DFT results

With r²SCAN, we obtain for the (010) facet of Cu2GaSe2S (#9) (terminated by Cu over GaSeS) a surface energy of 0.54 J/m².